Task: estimate the ωB97X-D3(BJ) result for the reactant complex of the gas-phase protolysis YCl3 + HN(CH3)2 → Y(N(CH3)2)Cl2 + HCl (singlet).
Answer: r(H–Cl) for the bond made in the reaction 3.64 Å and H-Cl Mayer bond order (bond formed by the reaction) 0.00

Task: estimate the ωB97X-D3(BJ) result for the entrance-channel complex of the gas-phase Sn(NH2)2Cl2 + NH3 → Sn(NH2)3Cl + HCl protolysis (singlet state).
Answer: r(H–Cl) for the bond made in the reaction 2.80 Å and H-Cl Mayer bond order (bond formed by the reaction) 0.02